Calculated properties

Crystal, Space group, System, Functional, Remark, Result
In5P3As2, C2, -, hybrid DFT (HSE06), doubtful: it includes the strain energy of another functional's geometry, formation energy -0.34 eV per atom
tetragonal TaW₂Mo, No. 99, "neutral Mo vacancy, 32-atom cell, μ_i = μ_i(pure element)", hybrid DFT (HSE06), doubtful: it includes the strain energy of another functional's geometry, formation enthalpy 4.47 eV
monoclinic ordered Sn₀.₃₇₅Ge₀.₄₃₇₅Si₀.₁₈₇₅, No. 6, "neutral Ge vacancy (site 2 of 7), 32-atom cell, μ_i = μ_i(pure element)", DFT-PBEsol, doubtful, formation enthalpy 1.45 eV
tetragonal LaScPd₆, No. 123, -, rVV10, -, mean density of states in a window of roughly ±0.4 eV centred on E_F 0.521 states/eV per atom
rhombohedral In₂Al₅P₃As₄, No. 160, "Sn incorporated on the P sublattice (next to 4 Al), on 1 of 9 sublattice sites", DFT (LDA), doubtful: it includes the strain energy of another functional's geometry, substitution energy E_sub 2.41 eV
monoclinic FeCo₄Ni₂Pd, No. 6, -, BEEF-vdW, doubtful: it includes the strain energy of another functional's geometry, alloy formation enthalpy from the Pm parent compounds FeCo₄Pd₃ and FeCo₄Ni₃ 10.49 meV atom⁻¹
(100) tetragonal Mg₂Zn₂Al surface, No. 127, film thickness 16.5 Å, DFT-PBEsol, -, work function Φ 3.79 eV
rhombohedral In₄AlAs₃Sb₂, No. 160, "Se incorporated on the Sb sublattice (next to 4 In), on 1 of 8 sublattice sites", PET-OMat-S (machine-learned potential), -, substitution energy E_sub -0.89 eV
ZnHfN2, I-42d, "(110) surface, 5.0 Å film", EV93, -, electron affinity 2.40 eV
rhombohedral GdZnPO, No. 166, -, hybrid DFT (HSE06), -, net spin moment 1.75 μB/atom
(001) orthorhombic Zr₆NbRh₅ surface, No. 71, film thickness 13.7 Å, DFT (r2SCAN), -, mean density of states in a window of roughly ±0.2 eV centred on E_F 0.709 states/eV per atom
hexagonal HfNiP, No. 194, -, MS-PBEl, -, mean density of states in a window of roughly ±0.2 eV centred on E_F 0.497 states/eV per atom
cubic CuBC₄N₄, No. 215, "Ni incorporated on the Cu sublattice, on 1 of 4 sublattice sites", hybrid DFT (HSE06), -, calculated largest energy gap near the Fermi level 1.746 eV; calculated energy separation between the highest filled and lowest empty states 1.147 eV; total spin moment per cell 1 μ_B; largest local magnetic moment (spin contribution) 1.056 μ_B
monoclinic Al₅N₄As, No. 8, "neutral Al vacancy (next to 3 N), 30-atom cell, μ_i = μ_i(pure element)", DFT-PBEsol, -, formation enthalpy 4.60 eV
monoclinic K₄InBr₂Cl₃, No. 12, -, DFT (LDA), doubtful: it includes the strain energy of another functional's geometry, alloy formation enthalpy from the I4/m parent compounds K₄InBr₅ and K₄InCl₅ 6.527 meV atom⁻¹
CaInB2O6, R-3, "C substituting for B, 1 in 8", r2SCAN-L, -, mean density of states in a window of roughly ±0.4 eV centred on E_F 0.413 states/eV per atom
triclinic TiTa₄Mo, No. 2, -, OFR2, -, mean density of states in a window of roughly ±0.4 eV centred on E_F 1.154 states/eV per atom
LaNiGa, P63/mmc, "(11-20) surface, 8.5 Å film", DFT-PBEsol, -, calculated E_g 0.00 eV
rhombohedral ZnSb₂Te, No. 160, "Se incorporated on the Te sublattice, on 1 of 7 sublattice sites", BEEF-vdW, -, substitution energy E_sub -0.41 eV
orthorhombic CaTiO₃, -, "vanadium incorporated on the Ti sublattice, on 1 of 8 sublattice sites", DFT-PBEsol, -, substitution energy E_sub 2.32 eV
trigonal Fr₄K₂I₃Cl₃, No. 164, -, TPSS, doubtful: it includes the strain energy of another functional's geometry, alloy formation enthalpy from the P3̄m1 parent compounds Fr₂KI₃ and Fr₂KCl₃ 14.04 meV atom⁻¹
tetragonal AgCuAl₂S₄, No. 121, -, optB86b-vdW, -, calculated largest energy gap near the Fermi level 1.373 eV; calculated energy separation between the highest filled and lowest empty states 1.373 eV
(100) tetragonal Ti₂PdSi₂ surface, No. 127, film thickness 12.4 Å, hybrid DFT (HSE06), -, mean density of states in a window of roughly ±0.2 eV centred on E_F 0.459 states/eV per atom
Mg4Zn4S5Se3, P3m1, "neutral Se vacancy (site 3 of 3), 48-atom cell, from the pure elements", DFT (r2SCAN), -, formation enthalpy 4.07 eV
triclinic Hg₃As₂Cl₂, No. 2, "S incorporated on the Cl sublattice, on 1 of 10 sublattice sites", r2SCAN+D4+SOC, doubtful: it includes the strain energy of another functional's geometry, substitution energy E_sub 1.37 eV
tetragonal TiBi, No. 129, -, r2SCAN+D3(BJ), -, volume 23.9 A^3/atom
triclinic Ba₂Ru₃O₁₀, No. 2, "neutral O vacancy (site 2 of 4), supercell of 30 atoms", r2SCAN-L, -, mean density of states in a window of roughly ±0.4 eV centred on E_F 0.565 states/eV per atom
HfTiNbN3, P3m1, "B substituting for N (next to 3 Hf and 3 Nb), 1 in 27", DFT (r2SCAN), doubtful: the result may have an error that comes from the set-up or the analysis, mean density of states in a window of roughly ±0.4 eV centred on E_F 0.355 states/eV per atom
trigonal Ag₈CuIn₅, No. 156, -, r2SCAN+rVV10, -, mean density of states in a window of roughly ±0.4 eV centred on E_F 0.305 states/eV per atom
(101) tetragonal U₃Si surface, -, film thickness 4.8 Å, MS-B86bl, -, mean density of states in a window of roughly ±0.2 eV centred on E_F 2.672 states/eV per atom
monoclinic In₆BiSb₂Se₃, No. 12, -, BEEF-vdW, -, mean density of states in a window of roughly ±0.4 eV centred on E_F 0.392 states/eV per atom
cubic ScTaRuFe, No. 216, "W incorporated on the Ta sublattice, on 1 of 8 sublattice sites", OFR2, -, mean density of states in a window of roughly ±0.4 eV centred on E_F 0.554 states/eV per atom